DFT results

According to HSE06 + transition-state theory with r2SCAN prefactors, hydrogen interstitial in a-InGaZnO4 (sample #8, 168 atoms) (remark: a learned potential made the glass; the activation energy is too high, to judge by measurements; corrected for the glass's own relaxation) has a log10 of the defect's diffusivity in cm²/s (charge +1, at 100 °C) of -19.3, a log10 of the defect's diffusivity in cm²/s (charge +1, at 200 °C) of -15.7, a log10 of the defect's diffusivity in cm²/s (charge +1, at 300 °C) of -13.3 and a log10 of the defect's diffusivity in cm²/s (charge +1, at 400 °C) of -11.6.